DFT results

## entrance complex for the MoCl3 + SiCl4 abstraction channel of the gas-phase MoCl4 + SiCl3 reaction, quartet PES
ωB97X-D3(BJ) results
molybdenum–chlorine distance for the bond that the reaction cleaves: 2.24 Å
Mayer bond order of the Mo–Cl bond broken in the reaction: 1.08
d(Si–Cl) for the bond formed by the reaction: 3.14 Å
Mayer bond order for the silicon–chlorine bond established in the course of the reaction: 0.06